formula & symmetry & method & r.m.s. amplitude of vibration of barium parallel to the a axis at 298 K [Å] & rms vibrational amplitude of Ba in the b direction at 298 K [Å] & rms thermal displacement of Ba atoms parallel to c at 298 K [Å] & r.m.s. amplitude of vibration of strontium parallel to the a axis at 298 K [Å] & rms vibrational amplitude of Sr in the b direction at 298 K [Å] & rms thermal displacement of Sr atoms parallel to c at 298 K [Å] \\
\hline
Ba$_2$SrGa$_2$As$_4$ & C2/m, No. 12 & r2SCAN+rVV10 & 0.111 & 0.110 & 0.116 & 0.101 & 0.095 & 0.101 \\